We ran DFT-PBE on BiSbO4 (I4_1/a) and found that its electron effective mass m* is 0.75 m_e. When MoTiC (P3m1) is calculated with DFT-PBE, the mean atomic volume is 12.6 Å³/atom. We ran DFT-PBE on Ni5Pt6Mn (P4/mmm) ((001) plane strained biaxially by -1%) and found that its DOS within ~0.4 eV of E_F is 1.374 states/eV per atom, its spin polarization P close to the Fermi level is -34.40 %, its largest on-site spin moment is 3.610 μ_B and its average of the two in-plane principal stresses (tension taken as positive) is -2.293 GPa. We ran DFT-PBEsol on TiSi2GeO8 (P-1) and found that its bulk modulus K is 258 GPa. We ran PW91 on ZrCrN2 (P-6m2) (on the lattice of ZrMoN2) (remark: doubtful) and found that its computed E_gap is 0.00 eV. We ran Stillinger-Weber (force field) on ordered Cd0.25Zn0.75Se0.75Te0.25 (Pmm2) (+1.8% shear, axes [010] and [100]) and found that its energy relative to the unstrained structure is 0.610 meV/atom and its shear stress is 0.428 GPa. When Li2HgGeO4 (C2221) (-1.5% uniaxial strain along [010]) is calculated with SevenNet-0+D3(BJ) (machine-learned potential), the energy relative to the unstrained structure is 0.676 meV/atom and the σ (uniaxial, tension positive) is -1.117 GPa. When hcp Pb is calculated with WC, the DOS within ~0.2 eV of E_F is 0.546 states/eV per atom.